DFT results

a free-standing (001) film of 6 cation layers cut from brookite (Pbca) TiO2, indexed on a 9.2 × 5.4 × 5.1 Å cell, with 1 × (O replaced by 2 Cl) on each face per 50 Å² cell by r²SCAN+rVV10 (remark: not checked against measurements) → in-plane surface stress τ in the direction of the 5.44 Å cell vector (positive in tension) -0.64 N/m, τ⊥ (surface stress normal to the 5.44 Å cell edge, tension positive) -0.71 N/m, abs. shear surface stress (along the 5.44 Å cell axis) 0.91 N/m